First-principles data

Crystal & Space group & System & Functional & Remark & Result \\
\hline
AuBa$_{2}$P & R$\bar{3}$m, no. 166 & (11$\bar{2}$0) slab, 9.3 Å thick & WC & doubtful: it includes the strain energy of another functional's geometry & surface energy γ 0.56 J m⁻² \\
SrMg3Ag2 & P6/mmm & neutral N interstitial, 36-atom cell & HISS & - & electronic DOS in a window of about ±0.4 eV centered on the Fermi energy 0.399 states/eV per atom \\
AgHS & Ama2, no. 40 & (110) slab, 10.8 Å thick & HSE12s & - & theoretical band gap 2.67 eV \\
IrNb & Pmma, no. 51 & - & vdW-DF3-opt2 & - & electronic DOS in a window of about ±0.4 eV centered on the Fermi energy 0.861 states/eV per atom \\